Formula & Space group & Case & Method & Result \\
\hline
ordered In0.5Ga0.5Se & P-3m1 & biaxially strained by -1.2% in the (0001) plane & PBE+D3(BJ) & lowest optical phonon frequency at Γ (imaginary shown as negative) 16.52 cm⁻¹ \\
cubic K3Sb & Fm-3m & - & PBE+D3 & lowest optical phonon frequency at Γ (imaginary shown as negative) 62.44 cm⁻¹ \\
PtCo5Mn2 & P4/mmm & - & PET-OMat-S (machine-learned potential) & lowest optical phonon frequency at Γ (imaginary shown as negative) 79.71 cm⁻¹ \\
PbCu3 & P-6m2 & - & MACE-MPA-0 (machine-learned potential) & lowest optical phonon frequency at Γ (imaginary shown as negative) 82.78 cm⁻¹ \\
GaSc2N3 & P-3m1 & biaxially strained by -0.5% in the (0001) plane & DFT (PBEsol) & lowest optical phonon frequency at Γ (imaginary shown as negative) 121.7 cm⁻¹; one-third of the trace of the high-frequency dielectric tensor 9.715; directionally averaged long-wavelength refractive index 3.117 \\
CoRu5NbTa & Pmm2 & - & PET-OMat-S (machine-learned potential) & lowest optical phonon frequency at Γ (imaginary shown as negative) 104.0 cm⁻¹ \\
gamma-CuTi-type AgTi & - & - & PET-MAD-S 1.6 (machine-learned potential) & lowest optical phonon frequency at Γ (imaginary shown as negative) 99.25 cm⁻¹ \\
GeSi2O6 & C222 & - & rigid-ion Morse (force field) & lowest optical phonon frequency at Γ (imaginary shown as negative) -60.29 cm⁻¹ \\